Computed values

r²SCAN+rVV10 predicts that a top La atom (originally bonded to 9 F) carrying 1 HCOO (the surface has 1 F fewer) on LaF3(0001) (1.33 nm² cell) has a Bader charge of the La atom of 2.39 e, a total Bader charge of the ligands of -0.78 e, an outward displacement of the La atom of -0.03 Å, a length of the La atom's shortest bond to the surface of 2.39 Å and a number of the La atom's remaining bonds to the surface of 8.

r²SCAN+rVV10 predicts that a top La atom (originally bonded to 6 O) carrying 3 Cl and 2 PMe3 (the surface has 3 H on its O atoms) on pristine hexagonal La₂O₃(0001) (cell area 1.20 nm²) (remark: a state may be metastable) has a Bader charge of the La atom of 2.11 e, a total Bader charge of the ligands of -2.28 e, an outward displacement of the La atom of 1.52 Å, a length of the La atom's shortest bond to the surface of 2.33 Å and a number of the La atom's remaining bonds to the surface of 3.

r²SCAN+rVV10 gives a top La atom (originally bonded to 8 Cl) carrying 3 CH3 (the surface has 3 Cl fewer) on (101̄0) LaCl₃ (cell area 1.96 nm²) a Bader charge of the La atom of 2.05 e, a total Bader charge of the ligands of -1.90 e, an outward displacement of the La atom of 0.03 Å, a length of the La atom's shortest bond to the surface of 2.93 Å and a number of the La atom's remaining bonds to the surface of 5.

LAK predicts that the Ta site occupied by La in a stack of amorphous Al₂O₃ between two TaN(001) contacts with an extra 4.8 O per nm² (0.8 Å from the outermost atomic plane of the electrode at interface 1, coordinated by 5 N and 1 O, 8.0×10¹³ cm⁻²) (remark: one site in one model) has a Bader charge of the La atom of 2.05 e.

r2SCAN gives La on Si's site in beta-Si3N4 in P63/m (remark: this charge state isn't settled) a Bader charge of the La atom (defect charge +2) of 1.98 e, a Bader charge of the La atom (defect charge +1) of 1.96 e and a Bader charge of the La atom (defect charge -2) of 1.57 e.

PBEsol gives La-for-Ti substitution in a monoclinic HfO₂(001) stack with Ti₃AlC(001) electrodes on both sides (first atomic layer on the electrode side of interface 1, site bound to 4 Al, 1 C and 1 O, 7.5×10¹³ defects/cm²) (remark: one site in one model) a Bader charge of the La atom of 1.08 e.